Simulation summary

Compound; Symmetry; System; Method; Remark; Result
monoclinic hafnia; P21/c; osmium at the hafnium position (Os_Hf), net spin 3 μB at charge +1 and 2 μB at charge 0; HISS; "from an extrapolated curve; such barriers missed their lab check, and real ones can be far lower"; electron capture barrier Eb (classical, CCD, initial charge state q = +1) 1.97 eV
c-silicon; -; substitutional gallium neighboring an interstitial carbon atom (Ga_Si–C_i), net spin 1 μB at charge 0 and 0 μB at charge -1, in a metastable form at charge -1; r²SCAN; such barriers missed their lab check, and real ones can be far lower; "electron capture barrier Eb (classical, CCD, initial charge state q = 0) 0.01 eV; Marcus electron-capture barrier, q = 0 0.01 eV; Eb (Marcus), hole capture, q = -1 2.15 eV"
wurtzite gallium nitride; P63mc; sodium at the gallium position (Na_Ga), net spin 1 μB at charge -1 and 0 μB at charge -2; DD-r²SCAN; such barriers missed their lab check, and real ones can be far lower; "electron capture barrier Eb (classical, CCD, initial charge state q = -1) 0.77 eV; Marcus electron-capture barrier, q = -1 0.98 eV; Eb (Marcus), hole capture, q = -2 0.35 eV"